VCsN₂ in Fd3̄m, #227 | TASK | computed smallest direct gap 0.993 eV